formula	space group	functional	permittivity at 633 nm (ε1)	permittivity at 633 nm (ε2)
RhTe2	Pa-3	DFT (r2SCAN)	16	18
Ta4Nb3Re	P4/mmm	DFT (r2SCAN)	-1.5	18